Q: What does r2SCAN give for In<sub>3</sub>AsS<sub>2</sub> (Immm, No. 71)?
A: The mean density of states in a window of roughly ±0.4 eV centred on E<sub>F</sub> is 0.242 states/eV per atom.